{"formula": "amorphous InGaZnO4 with 6.9 OH/nm²", "case": "band of the O-H stretch of OH bonded to Ga (one mode per cell) at the reacting site before the step O-H* + TiCl4 → O-TiCl3* + HCl, 1.2 nm² surface cell", "xc": "r2SCAN+rVV10", "remark": "such values missed their lab check in r2SCAN+rVV10; one small patch, and a learned potential made the glass", "harmonic frequency [cm⁻¹]": 3814, "anharmonic wavenumber ν̃_anh (Morse approximation) [cm⁻¹]": 3628, "harmonic wavenumber after deuteration (H → D) [cm⁻¹]": 2776}
{"formula": "HCOOH* → COOH* + H* on Mo(110) already carrying 1.7 × 10¹⁴ (CH3)3CN/cm²", "case": "supercell area of 1.75 nm²", "xc": "rev-vdW-DF2", "remark": "this method missed its lab check on clean surfaces' barriers; the clean surface's cell may differ in width", "change in transition-state energy from the clean surface, with both energies relative to the gas [eV]": -0.11}
{"formula": "α-cristobalite SiO2(101) with 4.9 single silanols per nm²", "case": "C atom (in CHNiO2; bonded to H, 2 O and Ni) of the adsorbed product of the step O-Ni(C5H5)* + HCOOH → O-Ni(O2CH)* + CpH (earlier: NiCp2 binds at O-H and loses Cp as CpH), coverage 0.61 per nm²", "xc": "r2SCAN on r2SCAN+rVV10 geometries", "remark": "the product may have lower forms", "Q_Bader of C (ground state) [e]": 1.66}
{"formula": "interfacial B in the Ir(111)/N-TaN(0001) coincidence interface (N-terminated TaN, WC structure type)", "case": "substituting at the most open Ir lattice site, areal density one solute per 1.02 nm², 16:13 cell matching, rotation angle 13.9°, TaN in-plane strains of 2.7% and 2.7%", "xc": "DFT-r2SCAN", "remark": "not checked against measurements; an idealized interface, with no sites tried inside the TaN; the solute relaxes over 1 Å off that site", "ΔE_seg from a bulk Ir interstitial site (negative = attractive) [eV]": -1.89}